1. P4/mbm V3B2(110) on P42/nmc HfO2(100): r2SCAN+rVV10 shortest distance across 1.92 Å, interface dipole 2.52 eV
2. P21/m Ta2Se3(10-1) on Pm-3m RbGeI3(110): r2SCAN+rVV10 shortest distance across 3.20 Å, interface dipole 0.23 eV
3. face-centered cubic Au(111) on top of monoclinic Bi₂Se₃O₁₀(110): r2SCAN+rVV10 shortest distance across 2.34 Å, interface dipole 0.23 eV
4. tetragonal Co₂B(110) on top of hexagonal CdS(10-10): r2SCAN+rVV10 shortest distance across 2.22 Å, interface dipole 0.09 eV